Calculated properties

Task: estimate the HSE06 result for Si$_{5}$Ge$_{3}$ (Cm).
Answer: formation energy 0.03 eV/atom

Q: What does r²SCAN give for Ba2GaAl (R3m)?
A: The formation energy is -0.38 eV/atom.